{"compound": "HfTiGe", "space_group": "I4/mmm", "system": "neutral B at an interstitial site, 30-atom cell, from the pure elements", "method": "r²SCAN+SOC", "remark": "doubtful: it includes the strain energy of another functional's geometry", "formation energy [eV]": -0.37}